First-principles data

## BiCo₃ (I4/mmm)
GGA-PBEsol results
density of states within about 0.2 eV of the Fermi level: 1.072 states/eV per atom
mean Fermi velocity: 2.203 10⁵ m/s
spin polarisation near the Fermi level: -43.85 %
shear modulus (Hill average): 60.97 GPa
Young's modulus (Hill average): 163.9 GPa
elastic constant C11: 246.2 GPa

## YCr2Si2 (I4/mmm)
AM05 results
density of states within about 0.2 eV of the Fermi level: 0.432 states/eV per atom
largest spin moment on one atom: 1.633 μB

## C₅Si₃TaV (P3m1)
r²SCAN results
density of states within about 0.2 eV of the Fermi level: 0.287 states/eV per atom

## B2Sc3N4P (I-4m2), on the lattice of B2Al3N4P
r²SCAN results
density of states within about 0.2 eV of the Fermi level: 0.035 states/eV per atom

## Ba₃Mg₄Sr (P4/mmm), +1.5% uniaxial deformation along [001]
r²SCAN-L results
density of states within about 0.2 eV of the Fermi level: 0.909 states/eV per atom

## Heusler Co₂MnSi (Fm3̄m), (001) plane strained biaxially by +2.4%
LDA results
density of states within about 0.2 eV of the Fermi level: 0.415 states/eV per atom
mean Fermi velocity: 4.005 10⁵ m/s
spin polarisation near the Fermi level: 45.42 %
largest spin moment on one atom: 2.873 μB
energy relative to the unstrained cell: 12.87 meV/atom
mean in-plane stress, positive in tension: 7.963 GPa
observed: unstrained Co2MnSi (L21, Fm-3m): ordered moment = 3.6 μB (for Mn)

## AgBi (Cmcm)
WC results
density of states within about 0.2 eV of the Fermi level: 0.443 states/eV per atom
mean Fermi velocity: 9.513 10⁵ m/s

## FeMn₅ (Amm2)
HSE results
density of states within about 0.2 eV of the Fermi level: 0.769 states/eV per atom